HSE06 on r2SCAN+rVV10 geometries gives Zr on the Al site at the 180° domain boundary on the (10-10) plane in wurtzite AlN (the zigzag inversion boundary IDB*, charge +1, one defect per 185 Å² of wall, wall moving held flat) (remark: not checked against measurements) a domain-wall motion barrier without the defect, for the same wall area of 5.947 eV.
r2SCAN on r2SCAN+rVV10 geometries predicts that N dopant on the O site at the 180° (010) domain wall in orthorhombic Pca2_1 HfO2 (with the tetragonal pattern reversed and the polar layers in register, which is locally Pbca, charge -1, defect at (0.25, 0.25, 0.25) of the non-polar parent's cell, 4-fold O site, one defect per 53 Å² of wall, wall moving with oxygen staying in its cation tetrahedron) (remark: not checked against measurements) has a domain-wall motion barrier without the defect, for the same wall area of 2.063 eV.